Computed values

With r2SCAN, we obtain for Mg on Si's site next to P on Si's site in α-quartz SiO2 [P3221] (in its lowest form at each charge) (remark: not checked against measurements) a defect relaxation volume in charge state -1 at EF = E_VBM of 9.8 Å3, a V_rel (q = -1, EF = CBM) of -5.1 Å3, a strain derivative of the defect formation energy, dE_f/dε, for biaxial tension in the (001) plane, q = -1, EF at the VBM of -55 meV/%, a dE_f/dε for uniaxial stress ∥ [100] (ε > 0 in tension, q = -1, EF = E_VBM, min. over orientations) of -56 meV/% and a formation energy change per unit tensile strain under [100] uniaxial stress, highest value over orientations, q = -1, EF at the valence band maximum of 26 meV/%.

With r2SCAN, we obtain for the 13 O atoms (those within 4 Å of the defect) at an O vacancy holding one H (charge +1; as H on metal; the missing O was bonded to 2 In, 1 Ga and 1 Zn; nearest metals In at 2.0 Å, In at 2.1 Å, Ga at 2.7 Å, Zn at 2.9 Å and Zn at 3.0 Å) in amorphous In-Ga-Zn oxide (In:Ga:Zn = 3:2:1) (remark: not checked against measurements; a learned potential made the glass; without the cell's charged background, about 0.2 eV higher per unit of positive charge) an average initial-state O 1s core-level binding energy shift relative to the same atoms in the defect-free structure of -0.07 eV.

With optB88-vdW//rev-vdW-DF2, we obtain for Mo(CH3NCH2)* → Mo* + CH3NCH2* on the Si-terminated (110) surface of Mo5Si3 (remark: this method puts whole depositions too far uphill) a reaction energy with each species adsorbed separately of 0.01 eV.

Calculations on the homogeneous gas-phase protolytic reaction between In(NH2)2F and NH3 producing In(NH2)3 and HF with CCSD(T)//ωB97X-D3(BJ) yield a molar reaction enthalpy ΔrH at T = 298 K of 55.4 kJ mol⁻¹.

Calculations on an O atom (bonded to 1 In and 3 Ga; 2.57 Å from the defect) at an O vacancy holding two H (charge +2; as one H on metal and a hydroxyl; the missing O was bonded to 1 In and 2 Ga; nearest metals Ga at 1.9 Å, Ga at 2.2 Å, In at 2.8 Å, In at 3.4 Å and In at 3.5 Å) in amorphous In-Ga-Zn oxide (In:Ga:Zn = 3:1:1) with r2SCAN (remark: not checked against measurements; a learned potential made the glass; without the cell's charged background, about 0.2 eV higher per unit of positive charge; with the core hole its sign may differ) yield an initial-state O 1s core-level shift (CLS) from the mean O binding energy in the defect-free film of 0.05 eV and a defect-induced initial-state shift in the O 1s binding energy of the same atom of 0.19 eV.

Calculations on an O atom (bonded to 3 In; 3.51 Å from the defect) at an O vacancy with one H 4.4 Å away (charge +1; as H on metal; the missing O was bonded to 1 In and 2 Ga; the metals nearest to the vacant site are Ga at 2.1 Å, Ga at 2.5 Å, In at 2.7 Å, In at 3.1 Å and Ga at 3.2 Å) in amorphous ternary oxide containing indium and gallium in a mole ratio of 2 to 1 with LAK on r2SCAN geometries (remark: such values missed their lab check; a learned potential made the glass) yield a ¹⁷O quadrupolar coupling constant C_Q of 5.62 MHz.

Calculations on a gallium-for-zinc substitution in zinc-blende ZnSe (charge +1, no free-carrier scattering, 1e20 defects/cm³) with HSE06 (partly with r2SCAN force constants) + T-matrix and Boltzmann transport (remark: the same calculation in r2SCAN missed its lab check on dopants that give free carriers; the defect's scattering is probably a little low) yield a κL (300 K, boundary MFP 20 nm) of 3.90 W m-1 K-1, a κL (300 K, boundary MFP 100 nm) of 7.76 W m-1 K-1 and a κL (300 K, boundary MFP 1000 nm) of 12.9 W m-1 K-1.

Calculations on a nitrogen-for-oxygen substitution neighboring a phosphorus-for-silicon substitution in hafnon (hafnium(IV) silicate) (charge -1, spin 1/2, about C1 symmetry, nucleus: O with 1 Si at 1.61 Å and 2 Hf at 2.18 to 2.19 Å, 2.19 Å from the atom with the most spin, the lower in isotropic coupling's size of 2 such) with HSE06 (remark: this charge is never the stable one; the sign means little, as η is near 1) yield a ¹⁷O CQ of -2.77 MHz and a η of 1.

With PBEsol, we obtain for m-phase ZrO2 (P21/c) containing barium at 3.12% and tungsten at 3.12% of all cations (stress-free, one quasi-random Zr30BaWO64 cell) (remark: not checked against measurements) a shortest edge length of the pseudo-cubic unit cell of 5.147 Å, an intermediate pseudo-cubic cell parameter of 5.232 Å and a longest pseudocubic axis of 5.284 Å.

Calculations on gaseous tBu-dad (name: 1,4-di-tert-butyl-1,4-diazabutadiene) with binary-encounter-Bethe (BEB) theory on G0W0 levels//ωB97X-D3(BJ) (remark: this method missed its lab check) yield a peak electron-impact total ionization cross section (TICS) of 32.0 Å².

With rev-vdW-DF2, we obtain for the H adatom on Mo(100) (1.3 H atoms/nm², most stable site) a max. host atom displacement of 0.41 Å and an energy cost of distorting the host lattice of 0.07 eV.

Calculations on the surface reaction SiClF2* → SiClF* + F* over ZrSi2(021), Si-terminated, axes c < a < b with optB88-vdW//rev-vdW-DF2 (remark: the same calculation in rev-vdW-DF2 missed its lab check) yield an activation energy from the adsorbed reactant of 0.96 eV.

Calculations on the first intermediate in the aqueous cleavage of the Si-Si bond of SiH(NH2)2-SiH3 (a cluster model of silicon-rich nitride) by water (3 further explicit waters, in pure water, associative path; at this point: adduct) with ωB97M-V/SMD//B3LYP-D4 yield a Wiberg bond index of the Si–Si bond to the leaving group of 0.92, a partial charge on the central Si from IAO population analysis of 1.15 e, a q_IAO(leaving Si) of 0.28 e and a Wiberg bond index of the newly formed Si–O bond of 0.57.

Calculations on a Ga atom (bonded to 5 O; 2.29 Å from the defect) at interstitial H (charge -1; as a hydroxyl; nearest metals Ga at 2.3 Å, Ga at 2.4 Å, In at 2.8 Å, In at 3.0 Å and In at 3.1 Å) in amorphous ternary oxide containing indium and gallium in a mole ratio of 3 to 1 with r2SCAN (remark: such values missed their lab check; a learned potential made the glass; it may ionize in a larger cell; metals trap two of the electrons, and in HSE06 such forms are almost never as stable as charge +1) yield a C_Q(⁷¹Ga) of -15.1 MHz and a quadrupole asymmetry parameter η of 0.34.

With r2SCAN, we obtain for Ga_Si near the SiO2/Al0.25Ga0.75N polar-face interfaces (5.8 Å into the amorphous SiO2 from interface 2, the N face, (000-1), of Al0.25Ga0.75N against SiO2, at a site bonded to 4 O) (remark: one site in one model; includes a wider rearrangement of the stack; involves a charge at which the stack's own anions bond to each other; the same calculation in HSE06 missed its lab check) an effective correlation energy U for defect charge q = 0 of 0.38 eV.

Calculations on initially pristine α-Al2O3(1-102) with HBr adsorbed at 1.6 nm⁻² (1.22 nm² cell) with r2SCAN+rVV10 yield an initial mean Bader charge of surface Al later bonded to 1 added Br of 2.58 e, a mean Bader charge of surface Al bonded to 1 added Br, after modification of 2.57 e, a mean Al–O back-bond length before modification, for back bonds that stay intact, surface Al bonded to 1 of the added Br of 1.869 Å and a mean d(Al–O) of intact back bonds, post-modification, surface Al with 1 added Br of 1.962 Å.

With r2SCAN, we obtain for a Zn atom (bonded to 4 O; 3.50 Å from the defect) at interstitial H (charge -1; as H on metal; nearest metals Zn at 1.6 Å, Zn at 1.7 Å, In at 3.3 Å, Zn at 3.5 Å and In at 3.6 Å) in amorphous In-Zn oxide (In:Zn = 1:1) (remark: such values missed their lab check; a learned potential made the glass; usually not the lowest form at this charge; the sign means little, as η is near 1) an electric quadrupole interaction constant C_Q(⁶⁷Zn) of -13.9 MHz and a quadrupole asymmetry parameter η of 0.96.

Calculations on Ge (Fd-3m) with Zn on 0.781% of the Ge sites (3.4×10²⁰ cm⁻³) (periodic array of neutral dopants, at the undoped r2SCAN lattice, no spin-orbit coupling, conduction band edge taken at L) with LAK on r2SCAN geometries (remark: not checked against measurements) yield a conduction band edge shift ΔEc on doping (lowest split level) of 0.031 eV, an unfolding weight of the lowest-energy CBM sublevel of 86 %, a change in energy on doping of the second-lowest level arising from the conduction band edge splitting of 0.112 eV and an unfolded spectral weight of the second-lowest component of the split conduction band minimum of 11 %.

With RPBE at r2SCAN's lattice, we obtain for an aluminum-for-germanium substitution neighboring a silicon-for-germanium substitution in argutite (germanium(IV) oxide) (charge -1, C2v symmetry) an average Si–O bond length over 4 bonds to the defect Si of 1.788 Å and an average Al–O bond length over 6 bonds to the defect Al of 1.892 Å.

With rev-vdW-DF2, we obtain for Al(CH2CHCH2)I2 surface species on a Ni2Al3(10-11) slab with aluminum termination a ΔZPVE on adsorption of -0.03 eV, a net Bader charge of the adsorbate of -2.32 e, an adsorption-induced work function change at a coverage of one adsorbate per 1.21 nm² of 0.39 eV and a highest unscaled harmonic adsorbate frequency ω_max of 2955 cm⁻¹.

With RPBE//r2SCAN+rVV10, we obtain for the etch step (*Ge)SiH2(OH) → *GeH + SiH(OH)(g) (SiH(OH) leaving) on Ge(111), with one H on each top Ge atom (1.25 nm² cell) (remark: r2SCAN+rVV10 missed its lab check on desorption) an energy change on reaction to the separated products of 1.87 eV.

Calculations on a surface O atom (bonded to 3 La; 1.0 Å below the adsorbate-free surface's top heavy atom) beside the adsorbed product of the step O-H* + ZnEt2 → O-ZnEt* + C2H6 on hydroxylated (0001) surface of hexagonal La2O3 with 10.0 OH groups per nm² (coverage 0.83 per nm²) with r2SCAN ΔSCF on r2SCAN+rVV10 geometries (remark: its lab check passed, but had no case like this; one of several forms of this termination; the surface is metastable, as it has a lower form; the product may have lower forms; a little less sure, as it converged slowly) yield an O 1s BE (vs. E_vac of the adsorbate-free surface, one-point calibration to experiment) of 531.90 eV.

Calculations on the etch step HCl(g) → Cl (on 3 Pd) + H (on 3 Pd) (HCl breaking its H-Cl bond) on adsorbate-free Pd(111) (1.05 nm² cell) with rev-vdW-DF2//r2SCAN+rVV10 (remark: not checked against measurements; its electronic state is in doubt) yield a pre-reaction adsorption energy, negative for a bound state of -0.37 eV and a ΔE from the separated reactants to the product of -1.33 eV.

Calculations on the Σ67 (337)[1-10] symmetric tilt grain boundary in rock-salt MgO with r2SCAN yield a r_min(Mg–Mg) of 2.58 Å, a minimum interatomic distance between Mg and O of 1.98 Å and a r_min(O–O) of 2.61 Å.

With CCSD(T)//ωB97X-D3(BJ), we obtain for the gas-phase dissociative ionization e⁻ + GaMe3(SMe2) → GaMe2(SMe2)⁺ + CH3 + 2 e⁻ (remark: not checked against measurements) a 0 K thermochemical limit for the reaction of 8.26 eV.

With HSE06+D3(BJ)//r2SCAN+rVV10, we obtain for a 4-atom Mn cluster on monolayer 1T-PtSe2 (unreacted with the surface) (remark: the same calculation in r2SCAN+rVV10 missed its lab check; rests on an intact structure that is metastable against reacting with the surface; the program warned about an electronic state; its magnetic state differs between methods; the flat form isn't level) a ΔE(upright or heaped − flat-lying) of -0.10 eV.

With PBEsol, we obtain for polar orthorhombic (Pca21) ZrO2 with Ge on 3.12% of the cation sites and Sn on 3.12% of the cation sites (stress-free, one quasi-random Zr30GeSnO64 cell, single domain, axis 1 the long one and 3 along the polarization as counted from fluorite) (remark: not checked against measurements) a piezoelectric modulus d33 of -2.8 pm/V, a piezoelectric modulus d31 of -5.2 pm/V, a piezoelectric modulus d32 of -3.0 pm/V, a piezoelectric modulus d15 of -5.1 pm/V, a piezoelectric modulus d24 of 10.5 pm/V and an effective d33,f of a film clamped by its substrate, along c of -5.16 pm/V.

Calculations on a strontium-for-hafnium substitution neighboring a tantalum-for-hafnium substitution in hafnium zirconate (HfZrO4) [Pc, monoclinic] (polar orthorhombic phase, Hf and Zr in alternate (001) planes, charge -2, spin 1/2, about C1 symmetry, nucleus: Zr with 7 O at 2.07 to 2.23 Å, 3.44 Å from the atom with the most spin) with DD-PBE0 on HSE06 geometries (remark: not checked against measurements) yield a CQ(⁹¹Zr) of -23.9 MHz.

With LDA, we obtain for polar orthorhombic (Pca21) HfO2 with La on 6.25% of the cation sites and Ta on 6.25% of the cation sites ((001) film at 0% biaxial strain, one quasi-random Hf28La2Ta2O64 cell, uniform polarization reversal through the tetragonal structure) (remark: the same calculation in r2SCAN+rVV10 missed its lab check; the tetragonal structure is distorted; real films switch at far lower fields) a forward-switching intrinsic Ec, from the steepest gradient of the energy–polarization path of 13.1 MV/cm and an Ec,int from the path's maximum slope, backward direction of 14.9 MV/cm.

Calculations on an O atom (bonded to 4 Zn; 2.90 Å from the defect) at an O vacancy holding one H (charge +1; as H on metal; the missing O was bonded to 2 Ga and 1 Zn; nearest metals Ga at 1.7 Å, Zn at 2.0 Å, Ga at 2.9 Å, Zn at 3.1 Å and Ga at 3.4 Å) in amorphous ternary oxide containing gallium and zinc in a mole ratio of 1 to 5 with LAK on r2SCAN geometries (remark: such values missed their lab check; a learned potential made the glass) yield a ¹⁷O quadrupolar coupling constant C_Q of 2.52 MHz.

With RPBE//rev-vdW-DF2, we obtain for the reaction Ru(C6H6)(chd)* → Ru(C6H6)* + chd* on Ru(0001) precovered with 7.5 CO per nm² (1.59 nm² cell, chd: 1,3-cyclohexadiene) (remark: the barrier may be too high, as the path starts above the reactants' lowest state; the path may rise further; any barrier to entering the layer is left out; only an estimate, as no saddle converged) an ETS − E(gas-phase reactant) of 4.13 eV.

Calculations on an S atom (bonded to 3 Co of the surface) of reacted SOCl2 (split into S (on Co), O (on Co) and 2 × Cl (on Co)) on clean (0001) surface of cobalt (coverage 1.19 per nm²) with r2SCAN+rVV10 (remark: other products may be lower) yield a shortest S(adsorbate)–Co(surface) bond length of 2.18 Å, a length of the longest bond from sulfur to surface cobalt of 2.21 Å and a height h above the top non-H atom of the adsorbate-free slab of 1.7 Å.